Simulation summary

When a nitrogen dopant on an oxygen site next to a tantalum dopant on a hafnium site in monoclinic HfO₂ (P2₁/c, monoclinic) (O site in a shell of 3 Hf, mean radius 2.08 Å, charge states +3 and +2 with net moments of 1 μB and 0 μB respectively, the +3 state being metastable) is calculated with HISS (remark: one charge is never the lowest (negative U); the pair isn't bound at some charges; such values missed their lab check), the photoluminescence linewidth at 0 K for recombination of a conduction-band electron with the defect in charge state +3 is 0.59 eV.